First-principles data

Formula	Space group	System	Functional	Displacement of surface antimony atoms away from the middle of the slab [angstrom]
Hf₃Ni₄Sb₄	I-42m, no. 121	(101) face, top layer half a plane of Sb, then Ni	r²SCAN	-0.12